Computed values

gas-phase insertion pathway from RhCl3 + SiH2 to Rh(SiH2Cl)Cl2 | CCSD(T)//ωB97X-D3(BJ) (remark: the same calculation in ωB97M-V missed its lab check on transition metals' reaction enthalpies; a ground state's spin is unsure) | molar reaction enthalpy Δ_rH at T = 298 K -403.1 kJ mol⁻¹
gas-phase reaction Ta(OEt)5 + H2S → Ta(OEt)4(SH) + EtOH | ωB97M-V//PBE0-D3(BJ) (remark: not checked against measurements) | ΔH(298 K) of reaction 24.0 kJ mol⁻¹ | reaction Gibbs free energy at 298 K and 1 bar 19 kJ mol⁻¹ | reaction Gibbs free energy at 500 K and 1 bar 13 kJ mol⁻¹ | reaction Gibbs free energy at 700 K and 1 bar 7 kJ mol⁻¹
gas-phase reaction WOF2 → WOF + F | r²SCAN-D4//PBE0-D3(BJ) | enthalpy change for the reaction at 298 K 587.0 kJ mol⁻¹
gas-phase reaction Al(C2H5)2I → Al(C2H5)I + C2H5 | rev-vdW-DF2//PBE0-D3(BJ) (remark: not checked against measurements) | enthalpy change for the reaction at 298 K 292.1 kJ mol⁻¹
gas-phase reaction As(iPr)3 → AsH(iPr)2 + propene | CCSD(T)//PBE0-D3(BJ) (remark: not checked against measurements) | ΔH(298 K) of reaction 89.0 kJ mol⁻¹
gas-phase reaction RuH2(PF3)4 → Ru(PF3)4 + H2 | ωB97M-V//PBE0-D3(BJ) (remark: not checked against measurements) | ΔH(298 K) of reaction 165.1 kJ mol⁻¹ | reaction Gibbs free energy at 298 K and 1 bar 131 kJ mol⁻¹ | reaction Gibbs free energy at 500 K and 1 bar 108 kJ mol⁻¹ | reaction Gibbs free energy at 700 K and 1 bar 84 kJ mol⁻¹
gas-phase reaction Ti(NMe2)3(OEt) → Ti(NMe2)3(OH) + C2H4 | ωB97M-V//PBE0-D3(BJ) (remark: not checked against measurements) | ΔH(298 K) of reaction 64.6 kJ mol⁻¹ | reaction Gibbs free energy at 298 K and 1 bar 15 kJ mol⁻¹ | reaction Gibbs free energy at 500 K and 1 bar -21 kJ mol⁻¹ | reaction Gibbs free energy at 700 K and 1 bar -59 kJ mol⁻¹
the gas-phase oxidative addition IrH(CO)3 + H2 → IrH3(CO)3 | PW6B95-D3(BJ)//ωB97X-D3(BJ) (remark: the same calculation in ωB97M-V missed its lab check on transition metals' reaction enthalpies) | molar reaction enthalpy Δ_rH at T = 298 K -67.9 kJ mol⁻¹